When Sc8ThGe2S8 in P2/m (element: Sc, temperature: 1200, vacancies: 0) is calculated with PET-MAD, by classical dynamics (remark: an upper limit), the log10 of Sc's tracer diffusion coefficient (or its upper limit) at 1200 K in the perfect crystal, in dynamics under a universal potential is -8.38 cm²/s.